{"compound": "zinc blende SiGe", "system": "P substituting for Ge (P(Ge)), an ordered alloy, charge +1, Td symmetry, local vibrational mode: the highest of 2, 3-fold degenerate", "method": "r2SCAN meta-GGA", "harmonic wavenumber [cm-1]": 424, "harmonic wavenumber (64-site cell, one k-point) [cm-1]": 427}
{"compound": "aqueous-phase silicon–oxygen bond cleavage by HF2⁻ in hydrogen silsesquioxane modeled as the SiH(OSiH3)2–OSiH3 cluster", "system": "3 additional explicit water molecules, 1 M etchant, associative mechanism", "method": "LC-ωPBE-D3(BJ)/SMD//B3LYP-D4", "remark": "this method missed its lab check; no saddle was found, so a constrained structure stands in for it", "Gibbs energy of the first transition state relative to the separated reactants (Si-F forms, 25 °C) [kJ/mol]": 51.8}
{"compound": "(110) MgF2 surface", "system": "ligand transfer F* + SiBr4 → Br* + SiFBr3, which hands Br to a top Mg atom (originally bonded to 5 F), in-plane supercell area: 1.58 nm2", "method": "RPBE//r2SCAN+rVV10", "remark": "not checked against measurements", "adsorption energy before reaction (negative if bound) [eV]": 0.25, "reaction energy (from the separated reactants to the adsorbed products, before desorption) [eV]": 0.82}
{"compound": "amorphous In-Zn oxide (In:Zn = 5:1)", "system": "O atom (bonded to 4 In; 3.85 Å from the defect) at an O vacancy (charge 0; the missing O was bonded to 2 In and 2 Zn; nearest metals In at 1.6 Å, Zn at 1.9 Å, In at 2.2 Å, Zn at 2.7 Å and In at 3.8 Å)", "method": "r2SCAN meta-GGA", "remark": "such values missed their lab check; a learned potential made the glass; it may ionize in a larger cell", "quadrupole coupling C_Q of ¹⁷O [MHz]": 2.23, "field-gradient asymmetry η": 0.41}
{"compound": "Al at the Σ7 (321) symmetric tilt boundary with a [-111] tilt axis in fcc iridium", "system": "substitutional solute on the Ir site, 1.21 atoms nm⁻²", "method": "r2SCAN + Landauer transport", "remark": "this method missed its lab check on pure metals' clean boundaries; may not be converged", "specific resistance added to the clean boundary's [fΩ m²]": 0.023, "specific resistance [fΩ m²]": 0.778, "mean electron reflection probability [%]": 60.9, "Landauer conductance per area [×10¹⁵ S/m²]": 0.7832}
{"compound": "reactant complex of the gas-phase abstraction Cu(hfac)(cod) + OH → Cu(cyclo[CH2CH2CHCHCH2CHCHCH])(hfac) + H2O", "system": "doublet; cod: 1,5-cyclooctadiene, hfac: hexafluoroacetylacetonate", "method": "ωB97M-V//ωB97X-D3(BJ)", "remark": "not checked against measurements", "enthalpy at 298 K relative to the separated reactants [kJ/mol]": -140.0}
{"compound": "amorphous ternary oxide containing gallium and zinc in a mole ratio of 1 to 1", "system": "Ga atom (bonded to 4 O; 2.02 Å from the defect) at an O vacancy holding one H (charge +1; as H on metal; the missing O was bonded to 2 Ga and 1 Zn; nearest metals Ga at 1.6 Å, Ga at 2.0 Å, Zn at 2.5 Å, Zn at 3.1 Å and Zn at 3.3 Å)", "method": "HSE06 on r2SCAN geometries", "remark": "such values missed their lab check; a learned potential made the glass", "quadrupole coupling C_Q of ⁷¹Ga [MHz]": 33.4}
{"compound": "amorphous ternary oxide containing indium and gallium in a mole ratio of 2 to 1", "system": "In atom (bonded to 6 O; 3.87 Å from the defect) at an O vacancy holding one H (charge +1; as H on metal; the missing O was bonded to 1 In and 2 Ga; nearest metals In at 1.6 Å, Ga at 1.9 Å, Ga at 3.2 Å, In at 3.2 Å and Ga at 3.3 Å)", "method": "LAK on r2SCAN geometries", "remark": "such values missed their lab check, which had only other elements; a learned potential made the glass; includes a lasting rearrangement of the glass", "quadrupole coupling C_Q of ¹¹⁵In [MHz]": 356}
{"compound": "tetragonal rutile SnO2", "system": "Zn substituting for Sn (Zn(Sn)), charge +1, spin 3/2, about Cs symmetry, nucleus: Sn with 6 O at 2.03 to 2.07 Å, 4.71 Å from the atom with the most spin, mean of 2 alike", "method": "DD-PBE0 on HSE06 geometries", "remark": "a lower, rearranged state exists", "net spin on the atom (in its Voronoi cell) [electrons]": -0.001}
{"compound": "clean, 2×1-reconstructed (001) face of germanium", "system": "band of the bend of GeH bonded to three Ge (2 modes per cell) at the reacting site after the step Si2H6(g) → Si2H5* + H* (at neighbouring atoms of two dimers in one row (bare Ge and bare Ge)), slab model with a cell area of 2.6 nm²", "method": "rev-vdW-DF2", "remark": "not checked against measurements; the product may have lower forms", "infrared intensity (per cell, field normal to the surface) [km/mol]": 0.3}
{"compound": "polar orthorhombic Hf0.5Zr0.5O2 with Sn substituting for 6.25% of the cations", "system": "(111) film, -2% biaxial strain, Hf15Zr15Sn2O64 SQS cell, single domain, axis 1 = long axis, axis 3 ∥ P (fluorite reference)", "method": "GGA-PBEsol", "remark": "not checked against measurements", "piezoelectric constant d33,f of a clamped film (along its normal) [pm/V]": -3.12}
{"compound": "cubic C1 Ti1", "space_group": "Fm-3m", "system": "F(i) diffusion, host C pushed off its site and replaced by F in the relaxed initial state", "method": "PBEsol + harmonic transition-state theory on rescaled r2SCAN geometries and vibrations", "remark": "not checked against measurements; one saddle of the network is mostly a move of host atoms, with an assumed prefactor; a lower path may have been missed; most of the impurity would be trapped at vacancies, so a measured diffusivity would be lower", "log10 of the diffusivity in m²/s (100 °C)": -64.8, "log10 of the diffusivity in m²/s (400 °C)": -38.6, "log10 of the diffusivity in m²/s (800 °C)": -26.4, "activation energy of diffusion (Arrhenius slope at 400 °C) [eV]": 4.36, "log10 of the diffusion prefactor D0 in m²/s (400 °C)": -5.9}
{"compound": "gas-phase dissociation SeH(NEt2) → Se(NEt2) + H", "method": "PBE0-D3(BJ)//ωB97X-D3(BJ)", "remark": "not checked against measurements", "bond dissociation energy at 0 K [eV]": 2.60}
{"compound": "fluorinated (101) surface of anatase TiO2 carrying 5.2 terminal (singly bonded) and 5.2 bridging F per nm²", "system": "O atom (bonded to C, and to Ti of the surface) of intact adsorbed acetic acid, adsorbate coverage of 0.86 per nm²", "method": "r2SCAN on r2SCAN+rVV10 geometries", "Bader charge of O (ground state) [e]": -1.20, "Bader charge of O (with the core hole, counting its charge) [e]": -0.71, "adsorbate's gain of Bader electrons with the core hole (which overstates the charge transfer)": 0.19}
{"compound": "amorphous In-Ga oxide (In:Ga = 1:1)", "system": "O atom (bonded to 1 In and 2 Ga; 2.55 Å from the defect) at an O vacancy with one H 3.2 Å away (charge -1; as H on metal; the missing O was bonded to 3 In and 1 Ga; the metals nearest to the vacant site are Ga at 1.7 Å, In at 1.8 Å, In at 2.5 Å, Ga at 3.6 Å and Ga at 3.7 Å)", "method": "r2SCAN meta-GGA", "remark": "not checked against measurements; a learned potential made the glass; metals trap two of the electrons, and in HSE06 such forms are almost never as stable as charge +1; without the cell's charged background, about 0.2 eV higher per unit of positive charge; with the core hole its sign may differ", "initial-state O 1s binding-energy shift (relative to its element's mean in the defect-free film) [eV]": -0.13, "initial-state O 1s binding-energy shift (relative to the same atom without the defect) [eV]": 0.28}
{"compound": "CH3CH2OH* → CH2CH2OH* + H*, Ru(0001), 1.9 chd nm⁻² precoverage", "system": "1.59 nm² cell, chd: 1,3-cyclohexadiene", "method": "optB88-vdW//rev-vdW-DF2", "remark": "not checked against measurements", "reaction energy (each species adsorbed separately) [eV]": 0.06}
{"compound": "sapphire (Al2O3)", "system": "Pt substituting for Al (Pt(Al))", "method": "r2SCAN with HSE06 band edges", "remark": "a further charge may be stable", "lowest stable charge [e]": -5}
{"compound": "Pbcn-phase HfO2 with Mg and Mo substituting 3.12% and 3.12% of the cations, respectively", "system": "unstressed, disorder represented by a single Hf30MgMoO64 quasirandom cell", "method": "r2SCAN+rVV10", "effective coordination number of Mg": 5.9, "mean bond length of Mg [Å]": 2.105, "effective coordination number of Hf": 5.8, "mean bond length of Hf [Å]": 2.077, "effective coordination number of Mo": 5.5, "mean bond length of Mo [Å]": 1.903}
{"compound": "elementary step TaF5* → TaF4* + F* on the Si termination of TaSi2(10-12) at 6.5 nm⁻² I precoverage", "system": "periodic surface cell of 1.53 square nanometres", "method": "harmonic transition-state theory on rev-vdW-DF2", "remark": "this method missed its lab check on clean surfaces' barriers; the surface itself rearranges; an adsorbed state may be short-lived; the search may have missed a lower arrangement of the layer; may be too fast, as any rise to the separated fragments isn't counted", "log10 of the forward rate constant in s⁻¹ (200 °C)": -4.0, "log10 of the forward rate constant in s⁻¹ (300 °C)": -1.2, "log10 of the forward rate constant in s⁻¹ (400 °C)": 0.7}
{"compound": "monoclinic Bi1 Sb1 Te3", "space_group": "P2/m", "system": "Sn substituting for Te (Sn(Te)), ordered alloy, 2n, first shell of 1 Sb plus 2 Bi averaging 3.04 Å", "method": "HSE06 hybrid DFT", "remark": "a further charge may be stable; this method missed its lab check", "lowest stable charge [e]": -2}
{"compound": "Ga1 N1", "system": "Cd–P defect pair (Cd(Ga)–P(N)), charge 0, spin 1/2, about Cs symmetry, nucleus: Cd with 3 N at 2.12 to 2.13 Å and 1 P at 2.42 Å, part of the defect, 2.42 Å from the atom with the most spin", "method": "DD-PBE0 on HSE06 geometries", "remark": "the isotropic part lacks core polarization", "isotropic ¹¹¹Cd hyperfine coupling a [MHz]": 276, "axial ¹¹¹Cd hyperfine coupling b (A∥ = a + 2b) [MHz]": -75.6}
{"compound": "SiO2(101) (α-cristobalite, single SiOH: 4.9 nm⁻²)", "system": "Si atom (in a molecule with no bond to the surface; bonded to H, 2 O and C) of intact adsorbed SiHMe(OEt)2, adsorbate coverage of 0.61 per nm²", "method": "r2SCAN+rVV10", "bond length Si-H [Å]": 1.49, "bond length Si-O [Å]": 1.65, "bond length Si-C [Å]": 1.84, "height above the adsorbate-free surface's top heavy atom [Å]": 2.3}
{"compound": "rutile GeO2", "space_group": "P42/mnm", "system": "Cu on Ge's site, net spin 4 μB at charge +1 and 3 μB at charge 0", "method": "DD-r2SCAN + one-dimensional multiphonon theory with HSE06 coupling", "remark": "from an extrapolated curve; such values missed their lab check badly, and real capture can be far faster", "direct multiphonon capture cross-section at 300 K (hole capture at charge 0) [cm²]": 5.6e-15}
{"compound": "Br-covered Pd(111) at a coverage of 15.3 Br atoms/nm², starting from the clean surface", "system": "in-plane supercell area: 0.79 nm2", "method": "r2SCAN+rVV10", "remark": "a rebuilt layer, which a real surface needn't reach; its electronic state is in doubt; r2SCAN+rVV10's magnetism here may be an artefact", "number of broken back bonds in the cell": 30}
{"compound": "trigonal Al3 Ni2", "space_group": "P-3m1", "system": "vacancy-mediated Cd diffusion, occupying the Al lattice site, associated with a missing Al atom", "method": "RPBE on r2SCAN geometries", "remark": "the same calculation in r2SCAN missed its lab check; an upper bound", "activation energy of diffusion at a fixed vacancy concentration [eV]": 0.65}
{"compound": "the gas-phase dissociative ionization e⁻ + Co(NH2)(cod) → Co(cod)⁺ + NH2 + 2 e⁻", "system": "cod: 1,5-cyclooctadiene", "method": "B2GP-PLYP-D3(BJ)//ωB97X-D3(BJ)", "remark": "not checked against measurements; spin-contaminated", "thermochemical threshold energy at 0 K [eV]": 7.88}
{"compound": "monoclinic HfO2", "system": "Ba–S defect pair (Ba(Hf)–S(O)), S = 1/2 center of charge +1 and roughly C1 symmetry, on the O site coordinated by 3 Hf at 2.08 Å on average", "method": "HSE06 hybrid DFT", "remark": "this charge is never the stable one", "net spin on all the Ba atoms [electrons]": 0.02, "net spin on all the Hf atoms [electrons]": 0.01, "net spin on all the O atoms [electrons]": 0.47, "net spin on all the S atoms [electrons]": 0.50}
{"compound": "amorphous In-Ga-Zn oxide (In:Ga:Zn = 1:3:6)", "system": "O atom (neighbours Ga at 1.83 Å (which has 4 O), Zn at 1.93 Å (4 O), Zn at 1.98 Å (4 O); 2.61 Å from the defect) at interstitial H (charge -1; as H on metal; nearest metals Ga at 1.6 Å, Ga at 2.0 Å, Ga at 2.9 Å, In at 3.0 Å and Zn at 3.3 Å)", "method": "r2SCAN meta-GGA", "remark": "not checked against measurements; a learned potential made the glass; usually not the lowest form at this charge; without the cell's charged background, about 0.2 eV higher per unit of positive charge; with the core hole its sign may differ", "initial-state O 1s binding-energy shift (relative to its element's mean in the defect-free film) [eV]": -0.46, "initial-state O 1s binding-energy shift (relative to the same atom without the defect) [eV]": -0.87}
{"compound": "zero-bias junction of FE Hf0.5Zr0.5O2(001) (Pca2_1) with N-terminated TiN(111) on both sides", "system": "8 cation layers thick, ordered alloy, rock-salt TiN strained to match the film, abrupt interfaces, single domain, polarization referenced to cubic fluorite, 1/2 extra H per outermost cation at the top interface, polarization pointing away from that interface", "method": "RPBE on r2SCAN+rVV10 geometries", "remark": "not checked against measurements; an electrode reconstructed; an electrode reconstructed in the reference capacitor", "shift of the top interface's electron barrier from the stoichiometric interface's [eV]": -0.64}
{"compound": "hexagonal La2O3", "space_group": "P-3m1", "system": "Zr substituting for La (Zr(La)), charge -1, atom: Zr with 5 O at 2.07 to 2.24 Å, part of the defect", "method": "HSE06 ΔSCF on r2SCAN geometries", "remark": "such values missed their lab check, which had only other elements", "core-level Zr 3d binding-energy shift (relative to Zr on La's site at charge +1) [eV]": -2.19}
{"compound": "α-PdCl2 (110) surface", "system": "reaction Pd* + 2 Cl* + 2 CH3OH(g) → Pd vacancy + Pd(OCH3)2(g) + 2 HCl(g) at a top Pd atom (originally bonded to 4 Cl), in-plane supercell area: 1.55 nm2", "method": "r2SCAN+rVV10", "remark": "this method missed its lab check on which materials etch", "overall reaction energy per atom removed [eV]": 6.49}
{"compound": "wurtzite AlN", "space_group": "P63mc", "system": "Li on Al's site next to Li on Al's site, charge -1, spin 1/2, about C1 symmetry, nucleus: Li with 4 N at 1.88 to 2.03 Å, part of the defect, 1.95 Å from the atom with the most spin", "method": "r2SCAN on HSE06 geometries", "remark": "the ground state is unsure", "isotropic ⁷Li hyperfine coupling a [MHz]": -6.43, "axial ⁷Li hyperfine coupling b (A∥ = a + 2b) [MHz]": -2.42, "quadrupole coupling eQVzz/h of ⁷Li [MHz]": 0.39, "net spin on the atom (in its Voronoi cell) [electrons]": 0.043}